Calculated properties

[r²SCAN+rVV10] Ru(0001) on Ga2O3(100) (β-gallia structure): interfacial spacing d = 2.33 Å
[r²SCAN+rVV10] tetragonal AgAlSe2 (101) on top of cubic GaSb (110): work of separation (WoS) = 0.508 J/m2, shortest interatomic distance across the interface = 2.52 Å, interfacial dipole = 0.396 eV
[r²SCAN+rVV10] cubic Al (100) on top of tetragonal MnGa (001): work of separation (WoS) = 4.20 J/m2, shortest interatomic distance across the interface = 2.67 Å
[r²SCAN+rVV10 with HSE06 band edges] tetragonal ZrSiO4 (100)/tetragonal Bi2O2Se (101) heterojunction: valence band offset (film relative to the substrate) = -4.36 eV, conduction band offset (film relative to the substrate) = 1.18 eV
[HSE06 with r²SCAN's spin-orbit shift] vertical CF/MoS2 heterostructure of monolayers: calculated E_g(bottom layer) = 2.07 eV, calculated E_g(top layer) = 4.91 eV
[r²SCAN+rVV10] Nb (110)/ZrN (001): interfacial cleavage energy = 3.17 J/m2, W_adh (upper limit 2 × metal surface energy) = 3.17 J/m2, contact angle θ = 73.8 deg, interfacial spacing d = 2.21 Å
[r²SCAN+rVV10 with HSE06 band edges] cubic KI (100)/tetragonal SnO2 (100) heterojunction: valence band offset (film relative to the substrate) = 1.69 eV, conduction band offset (film relative to the substrate) = 3.54 eV
[r²SCAN+rVV10] cubic LaH2 (111) on top of orthorhombic WTe2 (001): work of separation (WoS) = 1.10 J/m2, shortest interatomic distance across the interface = 3.16 Å, work function difference (film minus the substrate) = -2.17 eV
[r²SCAN with HSE06 band edges] OsZr on amorphous HfSiO4 (remark: a learned potential made the glass; doubtful): Schottky barrier Φ_p = 4.90 eV
[r²SCAN+rVV10] GaSe (0001) (P-6m2) on top of tetragonal SnO2 (100): work of separation (WoS) = 0.325 J/m2, shortest interatomic distance across the interface = 3.09 Å, interfacial dipole = -0.822 eV
[r²SCAN+rVV10] cubic TiN (100) on top of tetragonal BiOCl (001): shortest interatomic distance across the interface = 2.83 Å, interfacial dipole = -1.51 eV
[r²SCAN+rVV10 with HSE06 band edges] cubic ThO2 (110)/cubic ZnS (110) heterojunction: valence band offset (film relative to the substrate) = -1.88 eV, conduction band offset (film relative to the substrate) = 0.743 eV
[r²SCAN+rVV10 with HSE06 band edges] tetragonal CoSn2 (101)/SiC (110) (F-43m) (remark: this method failed a lab check: a barrier's change between two metals on one substrate): Schottky barrier Φ_n = 0.515 eV, Schottky barrier Φ_p = 1.71 eV
[r²SCAN+rVV10] R-3m KLaO2(0001) on R-3m Ca2Pt3O8(0001): work of separation (WoS) = 1.04 J/m2, shortest interatomic distance across the interface = 2.36 Å, interfacial dipole = -3.17 eV
[HSE06 + spin-orbit coupling] In0.3125Al0.4375Ga0.25N/Al0.3125Ga0.6875N on ZnO(10−10): calculated E_g(second layer) = 3.51 eV
[r²SCAN+rVV10] Fm-3m Cu(111) on P63/m Nb3S4(11-20): work of separation (WoS) = 1.38 J/m2, shortest interatomic distance across the interface = 2.17 Å, work function difference (film minus the substrate) = 0.196 eV
[r²SCAN+rVV10] cubic ScAl3 (100) on top of tetragonal ZrAl3 (001): work of separation (WoS) = 3.58 J/m2, shortest interatomic distance across the interface = 2.90 Å, work function difference (film minus the substrate) = 0.0943 eV
[r²SCAN] Ru3Lu/amorphous HfO2 interface (remark: a learned potential made the glass; this method failed a lab check: effective work function on HfO₂): Φ_m,eff = 3.81 eV
[r²SCAN+rVV10 with HSE06 band edges] cubic TbHg (110)/rhombohedral Ge4As2Te7 (0001) (remark: this method failed a lab check: a barrier's change between two metals on one substrate; 4f levels left out): Schottky barrier Φ_p = 0.226 eV
[r²SCAN+rVV10] cubic Cu (100) on top of tetragonal ZrGeO4 (001) (remark: this method failed a lab check: work of separation): work of separation (WoS) = 0.995 J/m2
[r²SCAN+rVV10 with HSE06 band edges] P63/mmc Na3Sb(0001) on P63/mmc MoS2(0001): valence band offset (film relative to the substrate) = 1.04 eV, conduction band offset (film relative to the substrate) = 0.480 eV
[r²SCAN+rVV10] Pm-3m TmIn3(100) on Fm-3m SrSe(100): shortest interatomic distance across the interface = 2.89 Å, interfacial dipole = 1.23 eV
[r²SCAN+rVV10 with HSE06 band edges] cubic Au (100)/cubic Mg3P2 (110), lattice match 2 (remark: this method failed a lab check: a barrier's change between two metals on one substrate): Schottky barrier Φ_n = 0.968 eV, Schottky barrier Φ_p = 1.26 eV
[r²SCAN] CaEuAgSi3 [No. 69]: calculated E_gap = 0.0 eV
[r²SCAN+rVV10] triclinic Mg2V2O7 (001) on top of cubic GaSb (110): work of separation (WoS) = 0.323 J/m2, shortest interatomic distance across the interface = 1.95 Å, interfacial dipole = -0.158 eV
[r²SCAN+rVV10] cubic RbGeI3 (110) on top of cubic BP (110): work of separation (WoS) = 0.469 J/m2, shortest interatomic distance across the interface = 2.36 Å, interfacial dipole = 0.722 eV
[r²SCAN] MoNiP2 [No. 194]: net magnetization = 0.0 μ_B/atom
[r²SCAN+rVV10 with HSE06 band edges] P63/mmc TiSe(10-10) on R-3m KPrO2(10-14) (remark: this method failed a lab check: a barrier's change between two metals on one substrate; 4f levels left out): Schottky barrier Φ_n = 3.49 eV, Schottky barrier Φ_p = 1.53 eV
[r²SCAN+rVV10 with HSE06 band edges] trigonal CaO2H2 (0001)/hexagonal ZnO (0001)B heterojunction, lattice match 3: valence band offset (film relative to the substrate) = -1.92 eV, conduction band offset (film relative to the substrate) = 1.70 eV
[r²SCAN+rVV10] orthorhombic AlInN2 (010) [wurtzite (10-10)] on top of tetragonal ZnGa2S4 (100): work of separation (WoS) = 0.829 J/m2, shortest interatomic distance across the interface = 1.78 Å, interfacial dipole = -1.64 eV
[r²SCAN+rVV10] P63/mmc Ti(10-11) on Cmcm ScGe(010): work of separation (WoS) = 2.97 J/m2, shortest interatomic distance across the interface = 2.62 Å, work function difference (film minus the substrate) = 1.37 eV
[r²SCAN+rVV10] Im-3m Ta(110) on F-43m InP(110): shortest interatomic distance across the interface = 2.41 Å, interfacial dipole = 0.332 eV